Calculated properties

crystal & case & functional & remark & result \\
\hline
(0001)-oriented β-Si3N4 with 6.0 NH2 and 6.0 NH surface species per nm² & band of the Si-N stretch of NH2 bonded to Si (mixed with the motion of the slab's own bonds; one mode per cell) at the reacting site after the step N-HfCl2(NH2)* + NH3 → N-HfCl(NH2)2* + HCl (earlier: HfCl4 binds at N-H and loses Cl as HCl, then NH3 replaces the grafted group's Cl with NH2, releasing HCl), cell covering 1.5 square nanometres & DFT (PBEsol) & the product may have lower forms & average length of the bonds undergoing the stretching vibration 1.740 Å \\
clean Rh(111) & band of the Mo-O stretch of O bonded to Mo (one mode per cell) at the reacting site after the step MoO2Cl* → MoO2* + Cl* (earlier: MoO2Cl2 dissociates at its bond to Cl), cell covering 1.0 square nanometres & r2SCAN+rVV10 & not checked against measurements; the product may have lower forms & infrared band strength per cell for out-of-plane polarisation 85 km/mol \\